Simulation summary

Crystal, Symmetry, System, Functional, Remark, Result
Al2PTi6, "P-62m, hexagonal", "neutral antisite P on the Al sublattice (P_Al), simulation box of 54 atoms", r2SCAN meta-GGA, -, electronic density of states near the Fermi level (within about 0.4 eV) 0.808 states/eV per atom
C2HfSc3Sn2, "P3m1, trigonal", "neutral antisite Sc on the Hf sublattice (Sc_Hf), simulation box of 32 atoms", HISS, -, electronic density of states near the Fermi level (within about 0.4 eV) 0.279 states/eV per atom
CoCu2Pt, "I4/mmm, tetragonal", -, r2SCAN meta-GGA, -, formation energy from the elements 0.0 eV per atom
Al4Ba2CuGa3, "P-4m2, tetragonal", -, r2SCAN meta-GGA, -, length of lattice vector a 4.481 angstrom; c lattice constant 11.02 angstrom
Ba2LaRuO6, R-3, "Pt substituting for Ru, 1 in 4", DFT-LDA, not the ground state, net μ_spin per cell 7.999 μ_B; largest atomic spin magnetic moment 1.693 μ_B
barium chromate, "Cmcm, orthorhombic", "(001) facet, 11.9 Å thick", optB88-vdW, -, valence band maximum below the vacuum level 6.8 eV
AsBi5Sb2Se4Te8, "Pm, monoclinic", -, r²SCAN+D3(BJ), -, CBM effective mass 0.20 m_0
1T-platinum disulfide, -, -, HSE06+D3(BJ), -, c44 55.09 GPa; VRH Poisson's ratio 0.179